Computed values

| Formula | Space group | System | Method | Density of states within about 0.2 eV of the Fermi level [states/eV per atom] |
|---|---|---|---|---|
| hafnium ditelluride (HfTe$_2$) | P$\bar{3}$m1 | nanosheet, 3L | PW91 | 0.285 |
| alpha-stannous oxide | - | - | DFT-LDA | 0.054 |